Computed values

compound & symmetry & case & method & remark & result \\
\hline
2-atom Rh cluster on bare NiSi(010), in the setting Pnma, whose b is the shortest axis & - & lowest form found, including any reaction with the surface & r²SCAN+rVV10 & may include a change of the surface itself; it reacts with the surface, and a lower structure may well be missing; the thin slab distorts; the surface is metastable, as it has a lower form & shortest Rh-Rh distance within the cluster 3.03 Å; shortest distance to a surface Si atom 2.29 Å; net Bader charge on the cluster -1.75 e; net Hirshfeld spin moment on the cluster 0.0 μB; adhesion energy against the free cluster frozen in this shape (positive if bound) 12.23 eV \\
AlN(10-10) passivated with one NH$_{2}$ group on every outermost Al and one H atom on every outermost N & - & band of the symmetric N-H stretch of weakly hydrogen-bonded NH2 bonded to Al (4 modes per cell) at the reacting site after the step N-H* + MoO2Cl2 → N-MoO2Cl* + HCl, 0.9 nm² cell & r²SCAN+rVV10 & the product may have lower forms; rough for a hydrogen-bonded group & anharmonic wavenumber (Morse estimate) 3275 cm-1 \\
AlAs & - & B$_{i}$ & HSE06 & a lower state may be missing; the guest may have taken a host atom's site; this method missed its lab check & transition level above valence band (+3/+1) 0.48 eV; transition level below conduction band (+3/+1) 1.61 eV \\
P21/c ZrO$_{2}$ with 3.12% of the cations replaced by Ni, charge-balanced by O vacancies at 1.56% site concentration & - & stress-free, one quasi-random Zr31NiO63 cell & r2SCAN & not checked against measurements & energy relative to the polar Pca21 phase -44.8 meV per formula unit \\
α-AlF3(01-12) with one added AlF3 unit & - & reaction Al* + 3 F* + 2 HCl(g) → AlFCl2(g) + 2 HF(g) at the added Al atom (originally bonded to 5 F), 1.92 nm² cell & HSE06-D3(BJ)//r²SCAN+rVV10 & r2SCAN+rVV10 missed its lab check on which materials etch & overall reaction energy per atom removed 3.50 eV \\
F on O's site in amorphous In-Ga oxide (In:Ga = 2:1) & - & at an O site originally bonded to Ga at 1.92 Å, Ga at 1.93 Å, In at 2.12 Å, In at 2.17 Å & HISS & a learned potential made the glass; not checked against measurements; one site in one model & reaction energy of filling the O vacancy (negative if favourable) (from ½F2, charge 0 when empty and +1 when filled, Fermi level at the conduction band minimum) -5.00 eV; reaction energy of filling the O vacancy (negative if favourable) (from ½F2, charge +2 when empty and +1 when filled, Fermi level at the conduction band minimum) -5.03 eV \\
AlCl3 adsorbed on β-Si3N4(10-10) with 4.5 NH2 and 4.5 NH per nm² & - & coverage 0.76 per nm², intact & r²SCAN+rVV10 & not checked against measurements; counts from the monomer, though the vapour can be largely dimers & adsorption energy (negative if bound) -2.69 eV \\
PtAl2 & Fm-3m & off-center N on Pt's site & PBEsol + defect scattering theory & not checked against measurements & residual resistivity in the dilute limit 13.9 μΩ cm per at.% \\
TaI$_{5}$ + SiCl$_{3}$ → TaI$_{4}$ + SiCl$_{3}$I (abstraction, gas phase) & - & - & PBE0-D3(BJ)//ωB97X-D3(BJ) & the same calculation in ωB97M-V missed its lab check on transition metals' reaction enthalpies; strong spin-orbit coupling is left out & reaction enthalpy at 298 K -116.5 kJ/mol \\
gas-phase dissociative ionization e⁻ + ZrCl4(SMe2) → ZrCl3(SMe2) + Cl⁺ + 2 e⁻ & - & - & ωB97M-V//ωB97X-D3(BJ) & not checked against measurements & thermochemical threshold energy at 0 K 17.68 eV \\
amorphous SiO2 with 4.1 OH per nm² & - & reaction [C6H4N3]* + Ru(tmm)(CO)3 → [C6H4N3]Ru(tmm)(CO)2* + CO (Ru(tmm)(CO)3 = tricarbonyl(trimethylenemethane)ruthenium) at a full inhibitor layer of benzotriazole (bound by benzotriazole + OH* → C6H4N3* + H2O; 2.1 per nm²), less one molecule per cell,, 1.45 nm² cell, gas at 10 Pa & transition-state theory on r²SCAN+rVV10 & not checked against measurements; a lower path may exist; an unconfirmed saddle; one patch of a glass that a learned potential made; the reference layer relaxed to a lower form; the slab has a lower form; with estimated vibrations & log10 of the prefactor of the reaction from the adsorbed state in s⁻¹ (250 °C) 12.8; log10 of the rate constant of the reaction from the adsorbed state in s⁻¹ (250 °C) -7.8 \\
SiHCl_ads → SiH_ads + Cl_ads on silicon-terminated TaSi$_{2}$(10-12) & - & - & RPBE//rev-vdW-DF2 & not checked against measurements & reaction energy (each species adsorbed separately) -0.28 eV \\
MoF$_{6}$* + H* → MoF$_{5}$* + HF* on Mo(111) & - & - & harmonic transition-state theory on rev-vdW-DF2 & this method missed its lab check on barriers; only an estimate, as no saddle converged; further bonds break past the saddle & log10 of the forward rate constant in s⁻¹ (200 °C, per site at unit coverages) 8.2; log10 of the forward rate constant in s⁻¹ (300 °C, per site at unit coverages) 8.7; log10 of the forward rate constant in s⁻¹ (400 °C, per site at unit coverages) 9.1; log10 of the backward rate constant in s⁻¹ (300 °C, per site at unit coverages) 3.5 \\
gaseous AlHFCl & - & name: chlorofluorohydridoaluminium & ωB97X-D3(BJ) & - & Al-H distance 1.558 Å; Al-F distance 1.646 Å; Al-Cl distance 2.078 Å; Cl-Al-F angle 118 degrees; Cl-Al-H angle 122 degrees; F-Al-H angle 120 degrees \\
bare (0001) surface of α-Al$_{2}$O$_{3}$ & - & surface O atom (bonded to 3 Al, and to Al of the adsorbate; level with the adsorbate-free surface's top heavy atom; one of 3 alike) beside reacted AlMe3 (split into CH3Al (on O) and 2 × CH3 (on Al)), coverage 0.73 per nm² & r²SCAN+rVV10 & other products may be lower & shortest bond length O-Al 1.89 Å; longest bond length O-Al 2.08 Å; bond length O-Al (to the adsorbate) 1.85 Å \\
the reaction SiHF3* → SiHF2* + F* on Rh(111) & - & - & harmonic transition-state theory on optB88-vdW//rev-vdW-DF2 & the same calculation in rev-vdW-DF2 missed its lab check on barriers; it probably has a faster way to split; DFT didn't follow the whole path & log10 of the forward rate constant in s⁻¹ (200 °C) 2.8; log10 of the forward rate constant in s⁻¹ (300 °C) 4.4; log10 of the forward rate constant in s⁻¹ (400 °C) 5.5; log10 of the backward rate constant in s⁻¹ (300 °C, per site at unit coverages) 10.9; log10 of the reaction probability per collision from the gas (300 °C) -8.3 \\